| Formula | Space group | Case | Theory | Remark | Result |
|---|---|---|---|---|---|
| polar Pca2_1 HfO2(001) slab between the (111) faces of two iridium electrodes shorted together | - | 8-cation-layer monodomain film, abrupt interfaces, face-centered cubic iridium strained to match, cubic fluorite as the polarization reference | TASK on r2SCAN+rVV10 geometries | not checked against measurements; the electrode is strained by up to 6.4% | normal component of the electric field within the film (negative if directed against the polarisation) 1.9 MV/cm |
| reaction Rh(CH2CHCHCH2)(Cp)* → Rh(CH2CHCHCH)(Cp)* + H* on Rh(111) precovered with 1.9 (Cp) per nm² | - | simulation cell of 1.57 nm² in the surface plane | rev-vdW-DF2 | this method missed its lab check on clean surfaces' barriers | TS energy vs. gas-phase reactant -1.04 eV |
| SiF3–OSi(OH)F2 + H2O (aqueous Si–O cleavage assisted by H3PO4, SiO2 cluster model) | - | 3 additional explicit water molecules, 1 M etchant, associative mechanism, second alternative to the lowest pathway found | ωB97M-V/C-PCM//B3LYP-D4 | this method missed its lab check; rough, as a constrained structure stands in for a saddle | ΔG‡ at 25 °C (maximum rise in G from the reactants or any prior minimum) 60.3 kJ/mol |
| Si solute at the Σ = 27 (115)[1-10] symmetrical tilt boundary in face-centred cubic Cu | - | replacing Cu, 1.0 solute atoms per nm² | r2SCAN + Landauer transport | this method missed its lab check on pure metals' clean boundaries; may depend on the cell's size; may not be converged; the boundary changed form in its last relaxation | solute-induced increase in specific grain boundary resistance 0.042 fΩ m²; areal resistance 0.164 fΩ m²; average reflection probability R 15.6 %; Landauer conductance divided by cross-sectional area 0.9528 ×10¹⁵ S/m² |
| beta-ZrF4 (100) | - | reaction Zr* + PEt3(g) → Zr(PEt3)* at a top Zr atom (originally bonded to 6 F), lateral cell area of 1.54 nm² | ωB97M-V//r2SCAN+rVV10 | not checked against measurements | reaction energy of ligand uptake -1.83 eV |
| hafnium orthosilicate | I41/amd, tetragonal | O vacancy defect adjacent to a B substitutional on Si (VO–BSi), charge +2, spin 1/2, about Cs symmetry, nucleus: Si with 4 O at 1.62 to 1.63 Å, 3.34 Å from the atom with the most spin, mean of 2 alike | PBEsol on HSE06 geometries | the isotropic part lacks core polarization | A_iso(²⁹Si) 3.31 MHz; axial component b of the ²⁹Si hyperfine tensor (A∥ = a + 2b) -0.22 MHz |
| monoclinic hafnium dioxide | P21/c, monoclinic | interstitial N adjacent to a Nb substitutional on Hf (N_i–Nb_Hf), charge state 0, at the O site coordinated by 3 Hf at 2.04–2.14 Å | DFT-r2SCAN | - | QTAIM charge of a single O atom 2.9 Å away from the defect centre -1.32 e; QTAIM charge of a single Hf atom 3.0 Å away from the defect centre 2.61 e; QTAIM charge of a single O atom 3.2 Å away from the defect centre -1.26 e; QTAIM charge of a single O atom 3.3 Å away from the defect centre -1.29 e; ⟨q_Bader⟩ over 2 O atoms at 3.4 Å from the defect centre -1.31 e; QTAIM charge of a single Hf atom 3.6 Å away from the defect centre 2.66 e |
| clean Ir(111) | - | Cu atom (in C5H7CuO2; bonded to 2 O, and to 3 Ir of the surface) of the adsorbed product of the step Cu(acac)2 → Cu(acac)* + acac*, adsorbate coverage of 0.98 per nm² | r2SCAN+rVV10 | the product may have lower forms | distance from Cu to its nearest bonded O neighbour 1.91 Å; largest bonded Cu–O distance 1.92 Å; shortest adsorbate–surface Cu–Ir distance 2.49 Å; d_max(Cu–Ir) to the surface 2.66 Å; height z (z = 0 at the top heavy atom of the adsorbate-free surface) 2.0 Å |
| Si0.5Ge0.5(100)(2×1) with two Cl per dimer (one on each atom) | - | etch step (*Si)GeCl3 → *SiCl + GeCl2(g) (GeCl2 leaving; once the site has reacted with 2 Cl2), at the Ge that starts bonded to Cl at 2.18, Cl at 2.18, Cl at 2.20, Cl at 2.77 and Si at 2.53 Å, whose 2.18 Å bond breaks, whose 2.53 Å bond breaks, 1.22 nm² cell | HSE06-D3(BJ)//r2SCAN+rVV10 | r2SCAN+rVV10 missed its lab check on barriers; a lower path may exist; includes the strain of a crowded layer; one random arrangement of the alloy | activation energy Ea 0.42 eV |
| bixbyite indium sesquioxide | Ia-3, cubic | Ga substitutional on In adjacent to an Al substitutional on In (GaIn–AlIn), charge +1, spin 1/2, on the In site with 6 O at a mean 2.18 Å and the In site with 6 O at a mean 2.19 Å, about C1 symmetry, nucleus: Ga with 5 O at 1.91 to 2.06 Å, part of the defect, 2.71 Å from the atom with the most spin | r2SCAN on HSE06 geometries | the sign means little, as η is near 1 | CQ(⁶⁹Ga) -15.1 MHz |
| tetragonal strontium titanium oxide | I4/mcm, tetragonal | Na substitutional on Sr adjacent to a Na substitutional on Sr (NaSr–NaSr), charge -1, spin 1/2, about C1 symmetry, nucleus: O with 2 Ti at 2.07 Å and 2 Sr at 2.75 to 2.79 Å, with the most spin | r2SCAN on HSE06 geometries | this charge is never the stable one; some of the distortion may be the host's own; in a test radical the isotropic part was over 25% off the all-electron value | ¹⁷O hyperfine coupling (Axx + Ayy + Azz)/3 -67.2 MHz; anisotropic part b of the ¹⁷O hyperfine interaction (A∥ = a_iso + 2b) -86.8 MHz |
| C | Fd-3m | Sc on C's site, charge 0, spin 1/2, about Cs symmetry, nucleus: C with 4 C at 1.46 to 1.56 Å, 1.46 Å from the atom with the most spin, mean of 2 alike | r2SCAN on HSE06 geometries | - | net unpaired spin inside the atomic Voronoi polyhedron -0.002 electrons |